Calculated properties

HSE gives the oxygen-oxygen pair (Oᵢ–Oᵢ) in α-quartz silicon dioxide (charge +1, spin 1/2, about C2 symmetry, nucleus: O with 2 Si at 1.64 Å, 2.08 Å from the atom with the most spin, mean of 2 alike) an isotropic ¹⁷O HFCC of 2.12 MHz, an anisotropic ¹⁷O hyperfine coupling constant b (A∥ = a + 2b) of 3.15 MHz, an integrated spin magnetization in the atom's Voronoi volume of -0.019 electrons and a p-orbital spin population in the atom's PAW sphere of -0.018 electrons.
HSE gives Hf on In's site next to interstitial O in InGaZnO4 (P2/m) (Ga and Zn ordered in rows, charge +2, spin 1/2, on the In site with 6 O at a mean 2.19 Å, about Cs symmetry, nucleus: O with 1 Zn at 2.00 Å and 3 In at 2.14 to 2.18 Å, 3.95 Å from the atom with the most spin, mean of 2 alike) an isotropic ¹⁷O HFCC of -3.13 MHz, an anisotropic ¹⁷O hyperfine coupling constant b (A∥ = a + 2b) of -3.24 MHz, a ¹⁷O NQCC of 0.94 MHz, a quadrupole asymmetry parameter of 0.60, an integrated spin magnetization in the atom's Voronoi volume of 0.018 electrons and a s-projected spin magnetization within the atom's PAW sphere of 0.001 electrons.